{"compound": "(101) surface of α-cristobalite SiO2 with 4.9 Q³ silanols/nm²", "system": "band of the C-C stretch of CH bonded to two C (mixed with the bend of CH bonded to two C; the 2nd highest in wavenumber of 4 such; one mode per cell) at the reacting site after the step O-H* + SiPh(OMe)3 → O-SiPh(OMe)2* + MeOH, 1.6 nm² cell", "method": "rev-vdW-DF2", "remark": "the product may have lower forms", "mean length of the stretching bonds [Å]": 1.399}
{"compound": "(0001) surface of β-Si3N4 bearing 6.0 NH2 and 6.0 NH per square nanometer", "system": "band of the Hf-O stretch of O bonded to C and Hf (mixed with the torsion of NH2 bonded to Si; one mode per cell) at the reacting site after the step N-H* + Hf(MeCp)2Me(OMe) → N-Hf(MeCp)2(OMe)* + CH4, 1.5 nm² cell", "method": "GGA-PBEsol", "remark": "the product may have lower forms", "mean length of the stretching bonds [Å]": 1.962}
{"compound": "dimerized Si(100)-(2×1) slab with one Si–NH2 and one Si–H bond per dimer (all Si–NH2 on the same side of the row)", "system": "band of the Si-N stretch of NH2 bonded to Hf and Si (one mode per cell) at the reacting site after the step N-H* + HfCl4 → N-HfCl3* + HCl, 1.2 nm² cell", "method": "r2SCAN+rVV10", "remark": "the product may have lower forms", "mean length of the stretching bonds [Å]": 1.832, "Cartesian force constant between the bond's two atoms (along the bond) [eV/Å²]": 11.7, "share of the named motion in the band [%]": 57}
{"compound": "hydroxylated monoclinic HfO2(-111), with 2.3 terminal OH and 2.3 bridging OH per nm²", "system": "band of the O-H stretch of hydrogen-bonded OH bonded to two Hf (one mode per cell) at the reacting site after the step O-H* + SiMe3(NMe2) → O-SiMe3* + HNMe2, 1.3 nm² cell", "method": "r2SCAN+rVV10", "remark": "the product may have lower forms", "mean length of the stretching bonds [Å]": 0.990, "Cartesian force constant between the bond's two atoms (along the bond) [eV/Å²]": 36.9, "hydrogen-bond length from H to O [Å]": 1.81}
{"compound": "amorphous Al2O3 with 7.2 OH/nm²", "system": "band of the antisymmetric Si-C stretch of CH3 bonded to Si (mixed with the rock of CH3 bonded to Si; 2 modes per cell) at the reacting site after the step O-H* + SiMe3(NMe2) → O-SiMe3* + HNMe2, 1.1 nm² cell", "method": "GGA-PBEsol", "remark": "one small patch, and a learned potential made the glass; the product may have lower forms", "mean length of the stretching bonds [Å]": 1.877}
{"compound": "(10-10) surface of AlN with one NH2 group bonded to each outermost aluminum and one hydrogen atom to each outermost nitrogen", "system": "band of the C-H stretch of CH3 bonded to N (the 2nd highest in wavenumber of 3 such; 2 modes per cell) at the reacting site after the step N-H* + Hf(NEtMe)4 → N-Hf(NEtMe)3* + HNEtMe, 0.9 nm² cell", "method": "r2SCAN+rVV10", "remark": "the product may have lower forms", "mean length of the stretching bonds [Å]": 1.101}
{"compound": "H–Ge(100)(2×1) with one Ge–H bond per dimer atom", "system": "band of the antisymmetric C-H stretch of CH2 bonded to C and N (2 modes per cell) at the reacting site after the step Ge-H* + Hf(NEtMe)4 → Ge-Hf(NEtMe)3* + HNEtMe, 1.3 nm² cell", "method": "rev-vdW-DF2", "remark": "the product may have lower forms", "mean length of the stretching bonds [Å]": 1.112}